{"formula": "rhombohedral NiCu₂Al", "sg": "R-3m", "case": "(11-20) facet, t_film = 3.9 Å", "xc": "r2SCAN", "DOS within ~0.2 eV of EF [states/eV per atom]": 0.783}
{"formula": "rhombohedral SrCaSTe", "sg": "R3m", "xc": "PBE0@PBE", "computed minimum direct band gap [eV]": 3.930}
{"formula": "monoclinic ZrVSe₂Te₂", "sg": "Pm", "xc": "PBE+D3(BJ)", "atomic volume [Å³/atom]": 23.8}
{"formula": "orthorhombic Fe₄CoPdNi₂", "sg": "Amm2", "case": "neutral Fe-on-Pd antisite, periodic cell with 32 atoms", "xc": "PBEsol", "DOS within ~0.4 eV of EF [states/eV per atom]": 1.077, "spin polarization near EF [%]": -45.47, "net spin magnetic moment per cell [μB]": 56.37, "maximum local spin moment [μB]": 2.665}
{"formula": "orthorhombic Mg₂ScTa", "sg": "Pmm2", "xc": "PBEsol", "DOS within ~0.4 eV of EF [states/eV per atom]": 0.949}
{"formula": "tetragonal Cs₂PbGeI₂Br₄", "sg": "I4/mmm", "xc": "PBE", "computed bandgap energy [eV]": 0.62}
{"formula": "hexagonal TiMoN₂", "sg": "P-6m2", "case": "(11-20) facet, t_film = 5.7 Å", "xc": "PBE", "DOS within ~0.2 eV of EF [states/eV per atom]": 0.731}
{"formula": "CuS2", "sg": "Pa-3", "xc": "PBE+D3", "remark": "doubtful: it includes the strain energy of another functional's geometry", "heat of formation [eV atom⁻¹]": -0.27}
{"formula": "cubic Zn₄TeSe₃", "sg": "P-43m", "xc": "PBE+U", "bulk elastic modulus [GPa]": 52}
{"formula": "monoclinic ZrGe₂Si₃N₈", "sg": "Pm", "xc": "LDA", "remark": "doubtful: it includes the strain energy of another functional's geometry", "formation energy referenced to the Pm phases of Ge₃Si₃N₈ and Zr₃Si₃N₈ [meV/atom]": 46.82}
{"formula": "monoclinic MgCdO₂", "sg": "Pm", "xc": "BLYP", "atomic volume [Å³/atom]": 14.9}
{"formula": "monoclinic CdMgCl₄", "sg": "C2/m", "case": "sheet, number of layers: 5", "xc": "PBEsol+D3(BJ)", "remark": "doubtful", "hole effective mass mh* harmonically averaged over directions [m_0]": 1.905}
{"formula": "tetragonal GeSiO₄", "sg": "P-42₁m", "xc": "HSE06@PBE", "computed bandgap energy [eV]": 4.61}
{"formula": "orthorhombic lead monoxide (PbO)", "sg": "Pmn2₁", "case": "sheet, number of layers: 2", "measured": "bulk PbO (α-PbO litharge, tetragonal, P4/nmm): band gap = 1.92 eV", "xc": "vdW-DF2", "computed bandgap energy [eV]": 1.98}
{"formula": "NiAs-type SnCu", "sg": "P6₃/mmc", "case": "(10-10) facet, t_film = 7.1 Å", "xc": "PBE", "remark": "doubtful: it includes the strain energy of another functional's geometry", "surface formation energy [J/m^2]": 1.10}
{"formula": "cubic cadmium(II) fluoride", "case": "(111) facet, t_film = 15.6 Å", "xc": "r2SCAN", "surface formation energy [J/m^2]": 0.48}